DFT results

Crystal  Case  Method  Result
CO2 on clean CoSi2(111) with a Si-Co-Si trilayer termination  undissociated, 0.91 molecules/nm²  r2SCAN+rVV10  length of the shortest adsorbate-to-surface C-Co bond 1.85 angstrom; length of the shortest adsorbate-to-surface O-Si bond 1.80 angstrom; largest Δd(C-O) on adsorption 0.145 angstrom
CH3C(O)NCH on the (0001) surface of cobalt  -  rev-vdW-DF2  d(C_ads–Co_surf), shortest 1.88 angstrom; d(N_ads–Co_surf), shortest 1.99 angstrom; d(O_ads–Co_surf), shortest 2.08 angstrom; maximum C–H bond distance in the adsorbate 1.10 angstrom; d(C–N) in the adsorbate 1.38 angstrom; adsorbate C–C bond length 1.49 angstrom
CH3C(CH)O* on Al/Co-terminated CoAl(110)  -  rev-vdW-DF2  d(C_ads–Co_surf), shortest 1.96 angstrom; d(C_ads–Al_surf), shortest 2.19 angstrom; d(O_ads–Al_surf), shortest 1.84 angstrom; maximum C–H bond distance in the adsorbate 1.12 angstrom; d_max(C-C) within the adsorbate 1.50 angstrom; d(C–O) in the adsorbate 1.33 angstrom
CH3C(O)CHC(CH2)O* on Co/Si-terminated CoSi(100)  -  rev-vdW-DF2  d(C_ads–Co_surf), shortest 2.06 angstrom; d(O_ads–Si_surf), shortest 1.71 angstrom; d_max(C-C) within the adsorbate 1.49 angstrom; maximum C–O bond distance in the adsorbate 1.40 angstrom